Calculated properties

According to EV93, CuBeSe2 (I-42d) (+1% uniaxial strain along [110], other dimensions held) has an average DOS within approximately ±0.2 eV of the Fermi level of 0.708 states/eV per atom.

At the PET-OMat-S (machine-learned potential) level, Cd2Zn4S5Se (P3m1) shows an average volume per atom of 22.6 Å³ per atom.

According to r2SCAN meta-GGA, ordered FeSn0.8Si0.2 (P4/mmm) has a magnetic moment per atom of 0.64 Bohr magnetons per atom.

At the HISS+SOC level, CAtN (R3m) (remark: doubtful) shows an electron effective mass of 0.97 m_e.

According to vdW-DF3-opt1, N (P42/mnm) has an average volume per atom of 19.1 Å³ per atom.

At the r2SCAN meta-GGA level, In2Ga5P5Sb2 (R3m) (at 1.5 GPa) (remark: doubtful: the gap is so narrow that the bands may be crossed or inverted) shows a computed lowest direct bandgap of 0.026 eV.

At the HSE06+D3 level, Bi3S3O2 (I4/mmm) (at 1 GPa) shows a computed band gap E_g of 0.74 eV.

At the DD-r2SCANH level, C9H11NO3 (P1) shows a computed band gap E_g of 6.35 eV.

According to GGA-PBEsol, FeCo3Ge (Cmcm) has a ΔH_f of -0.12 eV atom⁻¹.

At the GAM level, Zr5B4 (R-3m) (in the Zr5C4 lattice) shows an average DOS within approximately ±0.2 eV of the Fermi level of 0.559 states/eV per atom.

At the r2SCAN+D4 level, α-trilithium nitride (-2% (0001) biaxial strain) (remark: without LO-TO splitting) shows a highest-frequency Γ mode without LO–TO splitting of 683 1/cm.

According to HSE06 hybrid DFT, La4PtZn2Pd (Pmm2) has a computed band gap E_g of 0.00 eV.